First-principles data

crystal; symmetry; system; functional; remark; result
calcium oxalate(301) surface; Pmna; outermost layer CaCO₂, subsurface CO₂; r²SCAN; -; surface energy per unit area 0.71 J/m²
Zr3SiO8; I-42m; interstitial H, in the growth that favours it most; r2SCAN with HSE06 band edges; -; "formation energy at the VBM for charge state +1 -1.70 eV; formation energy at the VBM for charge state -1 6.56 eV"
Al1 V1 Zr1(011) surface; Imma; outermost layer a half-occupied layer of Zr, subsurface Al; r²SCAN; -; WF 4.13 eV
C1 N7 Ti8(311) surface; Fm3̄m; outermost layer N (out of CN₃), subsurface a half-occupied layer of Ti, 3 N (out of 4 N) and 4 Ti and, on the other side, outermost layer N (out of 4 N), subsurface a half-occupied layer of Ti, CN₂ (out of CN₃) and 4 Ti; r²SCAN; -; "surface energy γ̄ (mean of top and bottom surfaces) 2.50 J/m²; mean tensile surface stress averaged over in-plane directions 1.6 N/m"
K2Te; Fm-3m; Pm on K's site, in the growth that favours it most; r2SCAN+rVV10 with HSE06 band edges; further charges may be stable; formation energy for EF in the middle of the band gap -0.10 eV
Ba1 Sb2 Zn2; Pnma; paired Sb-on-Zn and Zn-on-Sb antisites, charge: 0; r2SCAN+rVV10; -; formation energy of a close antisite pair 2.30 eV
H1 K1 Na2 O2; I4mm; Ba(K); r2SCAN with HSE06 band edges; -; "(+/0) CTL above the VBM 3.80 eV; (+/0) CTL below the CBM 0.04 eV"
B1 Ca2 Ir2; Immm; V(Ca)×, Ca-rich; r²SCAN; -; "formation energy of the unrelaxed defect 2.17 eV; Δμ_tot 0.0 μ_B"